Calculations on hexagonal Y3Ni2Si2I (space group P63/mmc, No. 194) with a learned potential, on slabs that it relaxed and DFT didn't yield a weighted surface energy ⟨γ⟩ from the Wulff construction (slabs optimised with an ML potential, not with DFT) of 0.93 J m-2, a percentage area of the dominant form in the equilibrium habit, from slabs optimised with a machine-learned interatomic potential and not DFT of 53 %, a flatness of the equilibrium crystal shape from slabs relaxed with a machine-learning potential rather than DFT of 2.8, an equilibrium morphology elongation (slabs optimised with an ML potential, not with DFT) of 1 and an equilibrium morphology sphericity (slabs optimised by ML potential, not by DFT) of 0.79.

Calculations on KCa2Ta3O10 (space group P21/m) with a learned potential, on slabs that it relaxed and DFT didn't yield a weighted surface energy ⟨γ⟩ from the Wulff construction (slabs optimised with an ML potential, not with DFT) of 0.75 J m-2, a percentage area of the dominant form in the equilibrium habit, from slabs optimised with a machine-learned interatomic potential and not DFT of 57 %, a flatness of the equilibrium crystal shape from slabs relaxed with a machine-learning potential rather than DFT of 2.84, an equilibrium morphology elongation (slabs optimised with an ML potential, not with DFT) of 1.02 and an equilibrium morphology sphericity (slabs optimised by ML potential, not by DFT) of 0.74.

Calculations on tetragonal Na2La2Mn2AlO10 (space group I4/mmm, No. 139) (face: (0 0 1)) with a learned potential, on slabs that it relaxed and DFT didn't yield a weighted surface energy ⟨γ⟩ from the Wulff construction (slabs optimised with an ML potential, not with DFT) of 0.74 J m-2, a percentage area of the dominant form in the equilibrium habit, from slabs optimised with a machine-learned interatomic potential and not DFT of 54 %, a flatness of the equilibrium crystal shape from slabs relaxed with a machine-learning potential rather than DFT of 2.28, an equilibrium morphology elongation (slabs optimised with an ML potential, not with DFT) of 1, an equilibrium morphology sphericity (slabs optimised by ML potential, not by DFT) of 0.81 and an area fraction of {001} facets in the Wulff shape (MLIP-relaxed slabs, no DFT relaxation) of 54 %.

Calculations on In2Ti3Cl8 (space group R3m) with a learned potential, on slabs that it relaxed and DFT didn't yield a weighted surface energy ⟨γ⟩ from the Wulff construction (slabs optimised with an ML potential, not with DFT) of 0.23 J m-2, a percentage area of the dominant form in the equilibrium habit, from slabs optimised with a machine-learned interatomic potential and not DFT of 52 %, a flatness of the equilibrium crystal shape from slabs relaxed with a machine-learning potential rather than DFT of 2.11, an equilibrium morphology elongation (slabs optimised with an ML potential, not with DFT) of 1 and an equilibrium morphology sphericity (slabs optimised by ML potential, not by DFT) of 0.78.

With a learned potential, on slabs that it relaxed and DFT didn't, we obtain for Zr3Sn2B4 (space group P-3m1) a weighted surface energy ⟨γ⟩ from the Wulff construction (slabs optimised with an ML potential, not with DFT) of 1.36 J m-2, a percentage area of the dominant form in the equilibrium habit, from slabs optimised with a machine-learned interatomic potential and not DFT of 57 %, a flatness of the equilibrium crystal shape from slabs relaxed with a machine-learning potential rather than DFT of 2.9, an equilibrium morphology elongation (slabs optimised with an ML potential, not with DFT) of 1 and an equilibrium morphology sphericity (slabs optimised by ML potential, not by DFT) of 0.77.

With a learned potential, on slabs that it relaxed and DFT didn't, we obtain for rhombohedral La5Ni3Ga2Si3IF (space group R3m, No. 160) a weighted surface energy ⟨γ⟩ from the Wulff construction (slabs optimised with an ML potential, not with DFT) of 0.52 J m-2, a percentage area of the dominant form in the equilibrium habit, from slabs optimised with a machine-learned interatomic potential and not DFT of 71 %, a flatness of the equilibrium crystal shape from slabs relaxed with a machine-learning potential rather than DFT of 4.54, an equilibrium morphology elongation (slabs optimised with an ML potential, not with DFT) of 1 and an equilibrium morphology sphericity (slabs optimised by ML potential, not by DFT) of 0.63.

With a learned potential, on slabs that it relaxed and DFT didn't, we obtain for monoclinic Fe2O3 (space group C2/m, No. 12) a weighted surface energy ⟨γ⟩ from the Wulff construction (slabs optimised with an ML potential, not with DFT) of 1.20 J m-2, a percentage area of the dominant form in the equilibrium habit, from slabs optimised with a machine-learned interatomic potential and not DFT of 39 %, a flatness of the equilibrium crystal shape from slabs relaxed with a machine-learning potential rather than DFT of 1.05, an equilibrium morphology elongation (slabs optimised with an ML potential, not with DFT) of 1.14 and an equilibrium morphology sphericity (slabs optimised by ML potential, not by DFT) of 0.91.

With a learned potential, on slabs that it relaxed and DFT didn't, we obtain for double perovskite Sr2YNbO6 a weighted surface energy ⟨γ⟩ from the Wulff construction (slabs optimised with an ML potential, not with DFT) of 1.31 J m-2, a percentage area of the dominant form in the equilibrium habit, from slabs optimised with a machine-learned interatomic potential and not DFT of 23 %, a flatness of the equilibrium crystal shape from slabs relaxed with a machine-learning potential rather than DFT of 1.02, an equilibrium morphology elongation (slabs optimised with an ML potential, not with DFT) of 1.01 and an equilibrium morphology sphericity (slabs optimised by ML potential, not by DFT) of 0.94.

With a learned potential, on slabs that it relaxed and DFT didn't, we obtain for tetragonal Ag2ZnSiTe4 (space group I-42m, No. 121) (face: (0 0 1)) a weighted surface energy ⟨γ⟩ from the Wulff construction (slabs optimised with an ML potential, not with DFT) of 0.42 J m-2, a percentage area of the dominant form in the equilibrium habit, from slabs optimised with a machine-learned interatomic potential and not DFT of 37 %, a flatness of the equilibrium crystal shape from slabs relaxed with a machine-learning potential rather than DFT of 1.14, an equilibrium morphology elongation (slabs optimised with an ML potential, not with DFT) of 1, an equilibrium morphology sphericity (slabs optimised by ML potential, not by DFT) of 0.95 and an area fraction of {001} facets in the Wulff shape (MLIP-relaxed slabs, no DFT relaxation) of 14 %.

Calculations on tetragonal GeSi2P3 (space group P4/m, No. 83) with a learned potential, on slabs that it relaxed and DFT didn't yield a weighted surface energy ⟨γ⟩ from the Wulff construction (slabs optimised with an ML potential, not with DFT) of 0.62 J m-2, a percentage area of the dominant form in the equilibrium habit, from slabs optimised with a machine-learned interatomic potential and not DFT of 73 %, a flatness of the equilibrium crystal shape from slabs relaxed with a machine-learning potential rather than DFT of 1, an equilibrium morphology elongation (slabs optimised with an ML potential, not with DFT) of 2 and an equilibrium morphology sphericity (slabs optimised by ML potential, not by DFT) of 0.83.

With a learned potential, on slabs that it relaxed and DFT didn't, we obtain for cubic Ru4AlSi3 (space group Im-3m, No. 229) a weighted surface energy ⟨γ⟩ from the Wulff construction (slabs optimised with an ML potential, not with DFT) of 2.49 J m-2, a percentage area of the dominant form in the equilibrium habit, from slabs optimised with a machine-learned interatomic potential and not DFT of 85 %, a flatness of the equilibrium crystal shape from slabs relaxed with a machine-learning potential rather than DFT of 1, an equilibrium morphology elongation (slabs optimised with an ML potential, not with DFT) of 1 and an equilibrium morphology sphericity (slabs optimised by ML potential, not by DFT) of 0.93.

With a learned potential, on slabs that it relaxed and DFT didn't, we obtain for tetragonal LaGaSi (space group I41md, No. 109) a weighted surface energy ⟨γ⟩ from the Wulff construction (slabs optimised with an ML potential, not with DFT) of 1.16 J m-2, a percentage area of the dominant form in the equilibrium habit, from slabs optimised with a machine-learned interatomic potential and not DFT of 54 %, a flatness of the equilibrium crystal shape from slabs relaxed with a machine-learning potential rather than DFT of 1, an equilibrium morphology elongation (slabs optimised with an ML potential, not with DFT) of 1.02 and an equilibrium morphology sphericity (slabs optimised by ML potential, not by DFT) of 0.94.

With a learned potential, on slabs that it relaxed and DFT didn't, we obtain for orthorhombic La3Nb3O11 (space group Pnnn, No. 48) a weighted surface energy ⟨γ⟩ from the Wulff construction (slabs optimised with an ML potential, not with DFT) of 1.27 J m-2, a percentage area of the dominant form in the equilibrium habit, from slabs optimised with a machine-learned interatomic potential and not DFT of 26 %, a flatness of the equilibrium crystal shape from slabs relaxed with a machine-learning potential rather than DFT of 1.06, an equilibrium morphology elongation (slabs optimised with an ML potential, not with DFT) of 1.01 and an equilibrium morphology sphericity (slabs optimised by ML potential, not by DFT) of 0.96.

Calculations on tetragonal Tl2TeO6 (space group P42/mnm, No. 136) (face: (0 0 1)) with a learned potential, on slabs that it relaxed and DFT didn't yield a weighted surface energy ⟨γ⟩ from the Wulff construction (slabs optimised with an ML potential, not with DFT) of 1.09 J m-2, a percentage area of the dominant form in the equilibrium habit, from slabs optimised with a machine-learned interatomic potential and not DFT of 58 %, a flatness of the equilibrium crystal shape from slabs relaxed with a machine-learning potential rather than DFT of 1, an equilibrium morphology elongation (slabs optimised with an ML potential, not with DFT) of 1.31, an equilibrium morphology sphericity (slabs optimised by ML potential, not by DFT) of 0.93 and an area fraction of {001} facets in the Wulff shape (MLIP-relaxed slabs, no DFT relaxation) of 2 %.

With a learned potential, on slabs that it relaxed and DFT didn't, we obtain for trigonal Hf6BiN2 (space group P-31m, No. 162) a weighted surface energy ⟨γ⟩ from the Wulff construction (slabs optimised with an ML potential, not with DFT) of 1.21 J m-2, a percentage area of the dominant form in the equilibrium habit, from slabs optimised with a machine-learned interatomic potential and not DFT of 49 %, a flatness of the equilibrium crystal shape from slabs relaxed with a machine-learning potential rather than DFT of 2.26, an equilibrium morphology elongation (slabs optimised with an ML potential, not with DFT) of 1 and an equilibrium morphology sphericity (slabs optimised by ML potential, not by DFT) of 0.84.

With a learned potential, on slabs that it relaxed and DFT didn't, we obtain for tetragonal In3Bi (space group I-42d, No. 122) (face: (0 0 1)) a weighted surface energy ⟨γ⟩ from the Wulff construction (slabs optimised with an ML potential, not with DFT) of 0.47 J m-2, a percentage area of the dominant form in the equilibrium habit, from slabs optimised with a machine-learned interatomic potential and not DFT of 46 %, a flatness of the equilibrium crystal shape from slabs relaxed with a machine-learning potential rather than DFT of 1, an equilibrium morphology elongation (slabs optimised with an ML potential, not with DFT) of 1.05, an equilibrium morphology sphericity (slabs optimised by ML potential, not by DFT) of 0.95 and an area fraction of {001} facets in the Wulff shape (MLIP-relaxed slabs, no DFT relaxation) of 4 %.

Calculations on hexagonal LiB (space group P63/mmc, No. 194) with a learned potential, on slabs that it relaxed and DFT didn't yield a weighted surface energy ⟨γ⟩ from the Wulff construction (slabs optimised with an ML potential, not with DFT) of 1.05 J m-2, a percentage area of the dominant form in the equilibrium habit, from slabs optimised with a machine-learned interatomic potential and not DFT of 83 %, a flatness of the equilibrium crystal shape from slabs relaxed with a machine-learning potential rather than DFT of 1, an equilibrium morphology elongation (slabs optimised with an ML potential, not with DFT) of 3.16 and an equilibrium morphology sphericity (slabs optimised by ML potential, not by DFT) of 0.78.

With a learned potential, on slabs that it relaxed and DFT didn't, we obtain for trigonal Zr3In2N2 (space group P-3m1, No. 164) a weighted surface energy ⟨γ⟩ from the Wulff construction (slabs optimised with an ML potential, not with DFT) of 1.23 J m-2, a percentage area of the dominant form in the equilibrium habit, from slabs optimised with a machine-learned interatomic potential and not DFT of 42 %, a flatness of the equilibrium crystal shape from slabs relaxed with a machine-learning potential rather than DFT of 1.78, an equilibrium morphology elongation (slabs optimised with an ML potential, not with DFT) of 1 and an equilibrium morphology sphericity (slabs optimised by ML potential, not by DFT) of 0.85.

With a learned potential, on slabs that it relaxed and DFT didn't, we obtain for Rb3P7 (space group P-3) a weighted surface energy ⟨γ⟩ from the Wulff construction (slabs optimised with an ML potential, not with DFT) of 0.22 J m-2, a percentage area of the dominant form in the equilibrium habit, from slabs optimised with a machine-learned interatomic potential and not DFT of 34 %, a flatness of the equilibrium crystal shape from slabs relaxed with a machine-learning potential rather than DFT of 1.08, an equilibrium morphology elongation (slabs optimised with an ML potential, not with DFT) of 1 and an equilibrium morphology sphericity (slabs optimised by ML potential, not by DFT) of 0.95.

With a learned potential, on slabs that it relaxed and DFT didn't, we obtain for tetragonal Ba3TiO5 (space group I4/mcm, No. 140) a weighted surface energy ⟨γ⟩ from the Wulff construction (slabs optimised with an ML potential, not with DFT) of 0.83 J m-2, a percentage area of the dominant form in the equilibrium habit, from slabs optimised with a machine-learned interatomic potential and not DFT of 58 %, a flatness of the equilibrium crystal shape from slabs relaxed with a machine-learning potential rather than DFT of 1, an equilibrium morphology elongation (slabs optimised with an ML potential, not with DFT) of 1.15 and an equilibrium morphology sphericity (slabs optimised by ML potential, not by DFT) of 0.92.

Calculations on monoclinic Li7Ru6O18 (space group C2/m, No. 12) with a learned potential, on slabs that it relaxed and DFT didn't yield a weighted surface energy ⟨γ⟩ from the Wulff construction (slabs optimised with an ML potential, not with DFT) of 0.76 J m-2, a percentage area of the dominant form in the equilibrium habit, from slabs optimised with a machine-learned interatomic potential and not DFT of 30 %, a flatness of the equilibrium crystal shape from slabs relaxed with a machine-learning potential rather than DFT of 1.66, an equilibrium morphology elongation (slabs optimised with an ML potential, not with DFT) of 1.22 and an equilibrium morphology sphericity (slabs optimised by ML potential, not by DFT) of 0.88.

Calculations on cubic TiIrGe (space group F-43m, No. 216) with a learned potential, on slabs that it relaxed and DFT didn't yield a weighted surface energy ⟨γ⟩ from the Wulff construction (slabs optimised with an ML potential, not with DFT) of 1.81 J m-2, a percentage area of the dominant form in the equilibrium habit, from slabs optimised with a machine-learned interatomic potential and not DFT of 59 %, a flatness of the equilibrium crystal shape from slabs relaxed with a machine-learning potential rather than DFT of 1, an equilibrium morphology elongation (slabs optimised with an ML potential, not with DFT) of 1 and an equilibrium morphology sphericity (slabs optimised by ML potential, not by DFT) of 0.97.

Calculations on orthorhombic SrPtO3 (space group Pbca, No. 61) with a learned potential, on slabs that it relaxed and DFT didn't yield a weighted surface energy ⟨γ⟩ from the Wulff construction (slabs optimised with an ML potential, not with DFT) of 0.92 J m-2, a percentage area of the dominant form in the equilibrium habit, from slabs optimised with a machine-learned interatomic potential and not DFT of 47 %, a flatness of the equilibrium crystal shape from slabs relaxed with a machine-learning potential rather than DFT of 1.09, an equilibrium morphology elongation (slabs optimised with an ML potential, not with DFT) of 3.03 and an equilibrium morphology sphericity (slabs optimised by ML potential, not by DFT) of 0.80.

With a learned potential, on slabs that it relaxed and DFT didn't, we obtain for orthorhombic LiCo2Ni (space group Immm, No. 71) a weighted surface energy ⟨γ⟩ from the Wulff construction (slabs optimised with an ML potential, not with DFT) of 1.54 J m-2, a percentage area of the dominant form in the equilibrium habit, from slabs optimised with a machine-learned interatomic potential and not DFT of 33 %, a flatness of the equilibrium crystal shape from slabs relaxed with a machine-learning potential rather than DFT of 1.15, an equilibrium morphology elongation (slabs optimised with an ML potential, not with DFT) of 1.16 and an equilibrium morphology sphericity (slabs optimised by ML potential, not by DFT) of 0.94.

Calculations on trigonal LiTa7O12 (space group P-31m, No. 162) with a learned potential, on slabs that it relaxed and DFT didn't yield a weighted surface energy ⟨γ⟩ from the Wulff construction (slabs optimised with an ML potential, not with DFT) of 0.95 J m-2, a percentage area of the dominant form in the equilibrium habit, from slabs optimised with a machine-learned interatomic potential and not DFT of 63 %, a flatness of the equilibrium crystal shape from slabs relaxed with a machine-learning potential rather than DFT of 3.63, an equilibrium morphology elongation (slabs optimised with an ML potential, not with DFT) of 1 and an equilibrium morphology sphericity (slabs optimised by ML potential, not by DFT) of 0.71.

With a learned potential, on slabs that it relaxed and DFT didn't, we obtain for tetragonal ZnGa2SnAs4 (space group I-42m, No. 121) a weighted surface energy ⟨γ⟩ from the Wulff construction (slabs optimised with an ML potential, not with DFT) of 0.86 J m-2, a percentage area of the dominant form in the equilibrium habit, from slabs optimised with a machine-learned interatomic potential and not DFT of 51 %, a flatness of the equilibrium crystal shape from slabs relaxed with a machine-learning potential rather than DFT of 1.02, an equilibrium morphology elongation (slabs optimised with an ML potential, not with DFT) of 1 and an equilibrium morphology sphericity (slabs optimised by ML potential, not by DFT) of 0.93.

With a learned potential, on slabs that it relaxed and DFT didn't, we obtain for LaPt2Ga4 (space group I4/mmm) (face: (0 0 1)) a weighted surface energy ⟨γ⟩ from the Wulff construction (slabs optimised with an ML potential, not with DFT) of 1.01 J m-2, a percentage area of the dominant form in the equilibrium habit, from slabs optimised with a machine-learned interatomic potential and not DFT of 36 %, a flatness of the equilibrium crystal shape from slabs relaxed with a machine-learning potential rather than DFT of 1.33, an equilibrium morphology elongation (slabs optimised with an ML potential, not with DFT) of 1, an equilibrium morphology sphericity (slabs optimised by ML potential, not by DFT) of 0.93 and an area fraction of {001} facets in the Wulff shape (MLIP-relaxed slabs, no DFT relaxation) of 28 %.

With a learned potential, on slabs that it relaxed and DFT didn't, we obtain for tetragonal Ba4Al9 (space group I4/mmm, No. 139) (face: (0 0 1)) a weighted surface energy ⟨γ⟩ from the Wulff construction (slabs optimised with an ML potential, not with DFT) of 0.48 J m-2, a percentage area of the dominant form in the equilibrium habit, from slabs optimised with a machine-learned interatomic potential and not DFT of 30 %, a flatness of the equilibrium crystal shape from slabs relaxed with a machine-learning potential rather than DFT of 1, an equilibrium morphology elongation (slabs optimised with an ML potential, not with DFT) of 1.53, an equilibrium morphology sphericity (slabs optimised by ML potential, not by DFT) of 0.95 and an area fraction of {001} facets in the Wulff shape (MLIP-relaxed slabs, no DFT relaxation) of 0.00 %.

Calculations on orthorhombic Ta8SbSe (space group Pmm2, No. 25) with a learned potential, on slabs that it relaxed and DFT didn't yield a weighted surface energy ⟨γ⟩ from the Wulff construction (slabs optimised with an ML potential, not with DFT) of 1.51 J m-2, a percentage area of the dominant form in the equilibrium habit, from slabs optimised with a machine-learned interatomic potential and not DFT of 51 %, a flatness of the equilibrium crystal shape from slabs relaxed with a machine-learning potential rather than DFT of 2.28, an equilibrium morphology elongation (slabs optimised with an ML potential, not with DFT) of 1.04 and an equilibrium morphology sphericity (slabs optimised by ML potential, not by DFT) of 0.82.

Calculations on tetragonal Ta8CoSiSb4H2 (space group I422, No. 97) (face: (0 0 1)) with a learned potential, on slabs that it relaxed and DFT didn't yield a weighted surface energy ⟨γ⟩ from the Wulff construction (slabs optimised with an ML potential, not with DFT) of 1.30 J m-2, a percentage area of the dominant form in the equilibrium habit, from slabs optimised with a machine-learned interatomic potential and not DFT of 35 %, a flatness of the equilibrium crystal shape from slabs relaxed with a machine-learning potential rather than DFT of 1.27, an equilibrium morphology elongation (slabs optimised with an ML potential, not with DFT) of 1, an equilibrium morphology sphericity (slabs optimised by ML potential, not by DFT) of 0.94 and an area fraction of {001} facets in the Wulff shape (MLIP-relaxed slabs, no DFT relaxation) of 27 %.

Calculations on orthorhombic BaHf2SnSe2S4 (space group Pmn21, No. 31) with a learned potential, on slabs that it relaxed and DFT didn't yield a weighted surface energy ⟨γ⟩ from the Wulff construction (slabs optimised with an ML potential, not with DFT) of 0.57 J m-2, a percentage area of the dominant form in the equilibrium habit, from slabs optimised with a machine-learned interatomic potential and not DFT of 27 %, a flatness of the equilibrium crystal shape from slabs relaxed with a machine-learning potential rather than DFT of 1.02, an equilibrium morphology elongation (slabs optimised with an ML potential, not with DFT) of 1.13 and an equilibrium morphology sphericity (slabs optimised by ML potential, not by DFT) of 0.92.

With a learned potential, on slabs that it relaxed and DFT didn't, we obtain for monoclinic NaHg2AlO4 (space group P2/c, No. 13) a weighted surface energy ⟨γ⟩ from the Wulff construction (slabs optimised with an ML potential, not with DFT) of 0.58 J m-2, a percentage area of the dominant form in the equilibrium habit, from slabs optimised with a machine-learned interatomic potential and not DFT of 54 %, a flatness of the equilibrium crystal shape from slabs relaxed with a machine-learning potential rather than DFT of 1.01, an equilibrium morphology elongation (slabs optimised with an ML potential, not with DFT) of 1.94 and an equilibrium morphology sphericity (slabs optimised by ML potential, not by DFT) of 0.85.